Formula; Case; Method; Remark; Result
Si dangling bond (backed by two Si and one O) with added O near the interface of HfO2 on Si(001); depth 0.5 Å in the Si, upper (001) face against HfO2, interface 1; HSE06; "one site in one model; the site was built around H, so may be tight; a lower structure may be missing; the passivant also bonds to other atoms; not checked against measurements"; "O binding energy at fixed charge state q = -1 (free-atom reference, positive = bound) 6.74 eV; binding energy E_b with respect to a free O atom (E_F at the Si VBM, E_b > 0 if bound) 5.42 eV; BE relative to gas-phase atomic O (E_F = (E_C + E_V)/2 of Si, positive = favorable binding) 6.28 eV; oxygen binding energy referenced to the free atom for a Fermi level at the silicon conduction band edge (positive when bound) 6.74 eV"
N vacancy with added O near the interface of Al2O3 on GaN(0001); in the GaN, 1.5 Å away from interface 1 with Al2O3, gallium face (0001); HSE06; "one site in one model; not checked against measurements"; "O binding energy at fixed charge state q = 0 (free-atom reference, positive = bound) 6.94 eV; O binding energy at fixed charge state q = -1 (free-atom reference, positive = bound) 6.82 eV"
a Si dangling bond (backed by three C) with added O near the interface of SiO2 on the polar faces of 4H-SiC; 0.8 Å into the 4H-SiC from interface 1, the Si face, (0001), of 4H-SiC against SiO2; HISS; "one site in one model; the site was built around H, so may be tight; a lower structure may be missing; not checked against measurements"; O binding energy at fixed charge state q = 0 (free-atom reference, positive = bound) 4.33 eV